Computed values

α-quartz SiO2 (P3221), interstitial K, net spin 0 μB at charge +1 and 1 μB at charge 0 by HISS (remark: one charge is never the lowest (negative U); one vibration describes it poorly; from an extrapolated curve; such barriers missed their lab check, and real ones can be far lower) → ΔE_b for electron capture, q = +1 (classical, from potential energy curves along the configuration coordinate) 0.81 eV, E_b (Marcus), electron capture, q = +1 0.66 eV, E_b (Marcus), hole capture, q = 0 1.44 eV
amorphous Ga-Zn-O with Ga:Zn = 1:1, Ga atom (neighbours O at 1.82, 1.91 and 1.99 Å; nearest metal Zn at 2.81 Å; 2.94 Å from the defect) with the most spin in its sphere at an O vacancy holding one H (charge 0; as H on metal; the missing O was bonded to 2 Ga and 1 Zn; nearest metals Ga at 1.8 Å, Zn at 2.0 Å, Ga at 2.9 Å, Zn at 3.0 Å and Zn at 3.1 Å) by r2SCAN meta-GGA (remark: not checked against measurements; a learned potential made the glass; this method's Ga and In couplings were 30 to 70% too small in two measured radicals; the isotropic part lacks core polarization; this form is never the stable one in HSE06) → A_iso(⁶⁹Ga) 2289 MHz, smallest-magnitude principal value of the ⁶⁹Ga hyperfine tensor 2219 MHz, ⁶⁹Ga HFC tensor principal value of intermediate magnitude 2221 MHz, largest-magnitude principal value of the ⁶⁹Ga hyperfine tensor 2427 MHz
InGaZnO4 (P2/m), Li on Zn's site next to N on O's site, with its cations ordered, in its lowest form at each charge by DD-r²SCAN (remark: not checked against measurements) → V_rel (q = -1, E_F = VBM) -0.8 Å3, relaxation volume for q = -1, E_F at the CBM -4.5 Å3
gas-phase reaction Mn(hfac)2 → Mn(hfac) + hfac, hfac: hexafluoroacetylacetonato by ωB97M(2)//PBE0-D3(BJ) (remark: not checked against measurements) → BDE_298 465.5 kJ/mol
gallium antimonide (F-43m, #216), 1/6[11-2](111) slip, twinning-type slip in the glide set, adjacent to an intrinsic stacking fault by r2SCAN meta-GGA → magnitude of the slip displacement vector 2.504 Å
gas-phase dissociative electron attachment e⁻ + GaMe2(GeH3) → GaMe2⁻ + GeH3 by r²SCAN-D4//ωB97X-D3(BJ) (remark: not checked against measurements) → thermochemical reaction threshold ΔE(0 K) 1.89 eV
bare wurtzite ZnO(10-10), reaction ZnCl2* + DME(g) → ZnCl2(DME)* (DME = 1,2-dimethoxyethane) at a top Zn atom (originally bonded to 3 O), 1.34 nm² cell by r²SCAN+rVV10 (remark: not checked against measurements; a state may be metastable) → ΔE of ligand uptake -1.34 eV
clean Mo(110) surface, Mo(CO)6 adsorbed on a full inhibitor layer of butylphosphonic acid (bound by BuPO3H2 → PC4H10O3* + ½ H2; 5.9 per nm²), in-plane cell area 1.54 nm² by r²SCAN+rVV10 (remark: not checked against measurements) → E_ads of the molecule (negative = bound) -0.38 eV
Ti2N (P42/mnm), dissolved Sn, rich limits set by the pure elements or spontaneous vacancies, ignoring other compounds by r2SCAN meta-GGA (remark: this method missed its lab check; this route is in doubt) → activation energy for Ti-vacancy-mediated diffusion at equilibrium under Ti-rich conditions, referenced to the most stable site 4.81 eV, equilibrium activation energy for diffusion by the Ti vacancy mechanism, relative to its most stable site (N-rich limit) 2.60 eV
butanal adsorbed on amorphous HfO2 with 6.7 OH per nm², molecular adsorbate, areal density 0.84 nm⁻² by r²SCAN+rVV10 (remark: one small patch, and a learned potential made the glass; a bond of the surface opens) → min. d(O–Hf), adsorbate O to surface Hf 2.16 Å, min. d(C–O), adsorbate C to surface O 1.45 Å, largest change in carbon-oxygen bond length on adsorption 0.187 Å, largest change in carbon-hydrogen bond length on adsorption -0.016 Å, largest change in C–C bond distance upon adsorption 0.015 Å
the gas-phase dissociative ionization e⁻ + BH2F → BHF⁺ + H + 2 e⁻ by ωB97M-V//ωB97X-D3(BJ) (remark: not checked against measurements) → thermochemical reaction threshold ΔE(0 K) 12.31 eV
beta-silicon nitride, boron-on-silicon substitution complexed with oxygen in an interstitial position, charge -1, atom: O with 1 N at 1.52 Å and 1 Si at 1.77 Å, part of the defect by r2SCAN meta-GGA → net Bader charge on O in the ground state -0.93 e